With r2SCAN meta-GGA, we obtain for the niobium manganese antimonide NbMnSb in P4/nmm, #129 a lead of parallel spins over the best other order of -90 meV per magnetic atom. Calculations on brownmillerite-type AlMnSr$_2$O$_5$ with SCAN yield a magnetic moment of 0.00 μB per atom. Calculations on the (023) surface of GaGe2Si15Te2 in Cmc21 with r²SCAN+D4 (remark: may be polar) yield a surface energy of 1.40 J/m². With r2SCAN meta-GGA, we obtain for the nickel platinum silicide Ni$_7$PtSi$_8$ in P$\bar{1}$, #2 a magnetic moment of 0.00 μB per atom.